Simulation summary

compound, space group, method, result
Fe5Ni6Rh, Cmmm, r2SCAN + SOC, μ₀H_K 0.16 T
Cs2Mn3ScF12, R-3m, r2SCAN + SOC, μ₀H_K 1.0 T
CrRuPt2, P4/mmm, r2SCAN + SOC, μ₀H_K 3.9 T; hardness parameter κ 2.41; theoretical (BH)_max 22 kJ/m³
monoclinic NiRh₃Pt₄, "C2/m, #12", r2SCAN + SOC, μ₀H_K 17 T